Computed values

| Crystal | Space group | Method | Remark | Result | observed |
|---|---|---|---|---|---|
| Ti3GeC2 | P63/mmc | BLYP | the same as without the splitting, since it is a metal in BLYP | highest zone-center phonon frequency with LO-TO splitting 628 cm-1 | - |
| delafossite CuLaO2 | R-3m | r2SCANh | - | highest zone-center phonon frequency with LO-TO splitting 709 cm-1 | - |
| chalcopyrite FeCuS2 | - | HSE06 | - | highest zone-center phonon frequency with LO-TO splitting 396 cm-1 | - |
| rock-salt PbTe | Fm-3m | BLYP | - | highest zone-center phonon frequency with LO-TO splitting 98.8 cm-1; zone-center LO phonon frequency 98.8 cm-1 | zone-centre LO phonon = 114 cm⁻¹ (temperature-independent, neutron scattering and tunneling) |
| berndtite (SnS2) | P-3m1 | RPBE | it relaxed far from the starting structure | highest zone-center phonon frequency with LO-TO splitting 336 cm-1 | - |
| zinc-blende AlAs | - | HSEsol | - | highest zone-center phonon frequency with LO-TO splitting 406 cm-1; zone-center LO phonon frequency 406 cm-1 | zone-centre LO phonon = 404.1 cm⁻¹ (Raman) |
| rock-salt NbC | Fm-3m | PBEsol | the same as without the splitting, since it is a metal in PBEsol | highest zone-center phonon frequency with LO-TO splitting 541 cm-1 | - |
| 1T-VSe2 | - | LAK | the same as without the splitting, since it is a metal in LAK | highest zone-center phonon frequency with LO-TO splitting 292 cm-1 | - |
| cubic ZrO2 | - | PBEsol | - | highest zone-center phonon frequency with LO-TO splitting 649 cm-1; zone-center LO phonon frequency 649 cm-1 | zone-centre LO phonon = 680 cm⁻¹ (fluorite) |
| V3LiO8 | P21/m | PBE0 | - | highest zone-center phonon frequency with LO-TO splitting 1119 cm-1 | - |
| wurtzite GaN | P63mc | r2SCAN | - | highest zone-center phonon frequency with LO-TO splitting 741 cm-1 | zone-centre LO phonon = 742 cm⁻¹ (wurtzite, 298 K, E1, Raman) |
| chalcopyrite-type ZnGeP2 | - | RPBE | - | highest zone-center phonon frequency with LO-TO splitting 372 cm-1 | - |